Within strained cells' stresses (r²SCAN+rVV10), Rb6AlSb3 (rubidium aluminum antimonide) (space group P2_1/m, no. 11) (temperature: 300, carriers: electrons, doping: 19) is found to have an input longitudinal modulus for the AMSET calculation of 27 GPa.